Compound	Case	Functional	Remark	Ir 4f7/2 core-level binding energy relative to EF (calibrated against one experimental peak) [eV]	Iridium 4f7/2 core-electron binding energy shift (ΔCEBE) from the same level in the substrate [eV]	ΔBE_initial(Ir 4f7/2) vs. substrate peak [eV]	Ir 4f7/2 final-state shift vs. the substrate line [eV]
bare Ir(111)	surface Ir atom (bonded to 9 Ir, and to Ta of the adsorbate; 0.1 Å above the adsorbate-free surface's top heavy atom) beside intact adsorbed Ta(NtBu)(NEt2)3, coverage 0.63 per nm²	r2SCAN ΔSCF on r2SCAN+rVV10 geometries	its lab check passed, but had no case like this	60.45	-0.36	-0.54	0.18